According to GGA-PBEsol, SnSi₅C₆ [P3m1] (under biaxial strain of -3.6% in the (101̄0) plane) has a computed minimum direct band gap of 2.240 eV. According to GW (G0W0@PBE), Ge2STe [Cm] has a computed minimum direct band gap of 0.578 eV. At the r2SCAN+D3(BJ) level, Bi₂Sb₄Te₉ [P3̄m1] (under biaxial strain of -3% in the (0001) plane) shows a computed minimum direct band gap of 0.524 eV. At the GGA-PBEsol level, Li₂VNbO₆ [R3̄] shows a computed minimum direct band gap of 1.258 eV.